Simulation summary

At the DFT (r2SCAN) level, Tl<sub>2</sub>HgPdF<sub>6</sub> (#225) shows a formation energy per atom of -1.68 eV atom⁻¹.
According to DFT (r2SCAN), EuYBrF4 (P4/nmm) has a formation energy per atom of -3.92 eV atom⁻¹.
At the DFT (r2SCAN) level, Rb2OsNbO6 (P-6m2) shows a formation energy per atom of -2.02 eV atom⁻¹.
At the hybrid DFT (HSE06) level, CsFeF<sub>4</sub> (#123) shows a formation energy per atom of -2.82 eV atom⁻¹.
At the DFT (r2SCAN) level, UBe<sub>2</sub>Si<sub>2</sub> (#12) shows a formation energy per atom of -0.12 eV atom⁻¹.
According to DFT (r2SCAN), LiMgIr (#62) has a formation energy per atom of -0.17 eV atom⁻¹.
According to r2SCAN+rVV10, CsTaB<sub>2</sub>O<sub>6</sub> (#8) has a formation energy per atom of -2.82 eV atom⁻¹.
According to DFT (r2SCAN), SrInSn (P63/mmc) has a formation energy per atom of -0.63 eV atom⁻¹.
At the r2SCAN+rVV10 level, Fe3Te (Immm) shows a formation energy per atom of 0.01 eV atom⁻¹.
At the r2SCAN+rVV10 level, AcBN2 (R-3c) shows a formation energy per atom of -1.51 eV atom⁻¹.
According to DFT (r2SCAN), V<sub>2</sub>ReNi (#225) (spin-unpolarized) has a formation energy per atom of -0.17 eV atom⁻¹.
According to DFT (r2SCAN), SrLaZnTaO<sub>6</sub> (#216) has a formation energy per atom of -3.03 eV atom⁻¹.
At the r2SCAN+D4 level, Hg<sub>3</sub>F<sub>2</sub> (#64) shows a formation energy per atom of -1.06 eV atom⁻¹.
According to rev-vdW-DF2, BaMg2P2 (P-3m1) has a formation energy per atom of -1.01 eV atom⁻¹.
At the DFT (r2SCAN) level, CsNi<sub>3</sub>Sn<sub>5</sub> (#191) shows a formation energy per atom of -0.21 eV atom⁻¹.
According to r2SCAN+rVV10, Sr<sub>3</sub>Cu<sub>2</sub>AuAs<sub>3</sub> (#63) has a formation energy per atom of -0.98 eV atom⁻¹.